Simulation summary

| Crystal | Method | Nearest surface Ir distance from adsorbate B [Å] | d_B–H of the adsorbed species [Å] |
|---|---|---|---|
| BH(ads) on Ir(211) | rev-vdW-DF2 | 2.22 | 1.21 |